Compound & Symmetry & Functional & Result & observed \\
\hline
C2 Nb1 Zr1 & R-3m & DFT (r2SCAN) & G 198 GPa; modulus of elasticity 477 GPa; Poisson's ratio 0.21; ρ 7.16 g/cc; bulk modulus B 271 GPa; elastic anisotropy (universal index) 0.08 & Zr0.5Nb0.5C (alloy, Fm-3m): Young's modulus = 451 GPa (before irradiation) \\
Ag1 Ge1 La4 O1 & Cmcm & DFT (r2SCAN) & main component Vzz of the EFG tensor at O 4.54 ×10²¹ V/m²; η of the EFG at O 0.01; unsigned quadrupole coupling constant (QCC) of O 2.81 MHz; highest-frequency O NQR line 0.843 MHz & - \\
B2 Ca1 O6 Ti1 & R-3 & DFT (r2SCAN) & avg. Bader vol. (Ca) 11.9 Å3; avg. Bader vol. (Ti) 6.8 Å3; avg. Bader vol. (B) 1.5 Å3; avg. Bader vol. (O) 13.8 Å3 & - \\
C1 Fe3 Sc1 & Pm-3m & DFT (r2SCAN) & scandium 3d density of states at the Fermi energy per eV per scandium atom 0.44; iron 3d density of states at the Fermi energy per eV per iron atom 0.81; carbon 2p density of states at the Fermi energy per eV per carbon atom 0.091 & - \\
MgAg6Zn & P-6m2 & DFT (r2SCAN) & silver 4d density of states at the Fermi energy per eV per silver atom 0.031; zinc 3d density of states at the Fermi energy per eV per zinc atom 0.004 & - \\
Ca1 In1 Mg1 Sn1 & Pmmm & DFT (r2SCAN) & main component Vzz of the EFG tensor at Sn 15.8 ×10²¹ V/m²; η of the EFG at Sn 0.84 & - \\
Ca1 Co1 Ga3 & Pnma & DFT (r2SCAN) & average Bader charge of Ca 1.33 e; average Bader charge of Co -0.62 e; average Bader charge of Ga -0.23 e & - \\
La2TaRh3As4 & P-4m2 & DFT (r2SCAN) & La 5d electron count per atom (filled states) 2.1; occupied La 5d band centre relative to EF -2.87 eV; La 4f electron count per atom (filled states) 0.2; occupied La 4f band centre relative to EF -1.90 eV; Ta 5d electron count per atom (filled states) 4.0; occupied Ta 5d band centre relative to EF -2.45 eV & - \\
Ba2La2NiW2O12 & R-3m & r²SCAN+U & fully spin-polarised energy range at the top of the valence band 0.40 eV; energy of the other spin channel's band edge above the conduction band minimum 0.01 eV & - \\
Ac2IrO6 & P21/c & DFT (r2SCAN) & splitting between the top valence band and the next same-spin band 0.06 eV & - \\
Ag6 P2 Sr1 & P4/mmm & DFT (r2SCAN) & free-carrier plasma energy without interband screening 4.19 eV; minimum Drude plasma frequency over polarization directions 3.71 eV; energy of the lowest plasmon mode 10.89 eV; solar energy absorption of an opaque layer 43 %; luminous transmittance T_lum for a 10 nm thin film 36 %; bandwidth of hyperbolic dispersion 0.00 eV & - \\
MgTiSiO5 & P1 & r²SCAN shifted to the HSE06 gap & absorption threshold for vertical transitions at α = 1 μm⁻¹ 4.71 eV; theoretical absorption edge offset above Eg 0.11 eV; absorption threshold for vertical transitions at α = 10 μm⁻¹ 4.99 eV; direct contribution to the absorption coefficient at 589 nm 0.00 per μm; ideal solar conversion efficiency of a 0.5 micron thick PV cell without phonon-assisted absorption 0.0 % & - \\
Y3IrGa3 & C2/m & DFT (r2SCAN) & G 47.2 GPa; modulus of elasticity 120 GPa; Poisson's ratio 0.27; ρ 7.23 g/cc; bulk modulus B 86.1 GPa; elastic anisotropy (universal index) 0.33 & - \\
TiNi6Al6 & Immm & DFT (r2SCAN) & avg. Bader vol. (Ti) 11.6 Å3; avg. Bader vol. (Ni) 17.4 Å3; avg. Bader vol. (Al) 8.2 Å3 & - \\
CaCr2(P2O7)2 & P1 & r²SCAN+U & bulk modulus 90 GPa & - \\
Al2 Ga1 Zn1 & P4/mmm & DFT (r2SCAN) & imaginary part of the interband dielectric function at 3 eV 7.3; imaginary part of the interband dielectric function at 5 eV 1.2 & - \\
Nb1 Ni12 Sb3 & P4/mmm & DFT (r2SCAN) & first-neighbor distance r(Nb–Ni) 2.55 Å; Ni–Ni nearest-neighbor distance 2.55 Å; first-neighbor distance r(Ni–Sb) 2.60 Å & - \\
Ba3Nb2O2(PO4)4 & P-1 & r²SCAN shifted to the HSE06 gap & RI at 589 nm (vibration direction 34° from a) 1.73; refractive index at 589 nm for light polarized at 38° to b 1.76; n at 589 nm along the indicatrix axis 26° from the crystallographic c axis 1.79 & - \\
K3 La1 O9 Te2 & P6_3/mmc & DFT (r2SCAN) & r2SCAN Eg w/o SOC 3.62 eV & - \\
Ca3Y2ScTe6 & C2/m & r²SCAN+rVV10 & R(450 nm) 22 %; R(550 nm) 14 %; R(633 nm) 11 %; R(650 nm) 11 % & - \\
S1 Sc2 Y1 & R3m & DFT (r2SCAN) & μ0M 0.13 T; P(EF) 45 % & - \\
Np1 Rb2 Se6 Y2 & C2/m & r²SCAN+rVV10 & Np-projected spin moment magnitude from a calculation with spin-orbit coupling 2.89 μ_B & - \\
Bi6 Ca5 Sr1 & P2/m & r²SCAN+rVV10 & Bi–Bi nearest-neighbor distance 3.15 Å; first-neighbor distance r(Ca–Bi) 3.35 Å; first-neighbor distance r(Sr–Bi) 3.47 Å & - \\
ordered W0.5Mo0.5SeS & P-6m2 & r²SCAN+rVV10 & m*_DOS (electrons) 1.5 m₀; 300 K effective density of conduction-band states NC 4.8e+19 cm^-3; energy separation to the next conduction band 0.58 eV; mh* 0.80 m₀; hole density-of-states effective mass 0.80 m₀; effective valence band density of states (300 K) 1.8e+19 cm^-3 & - \\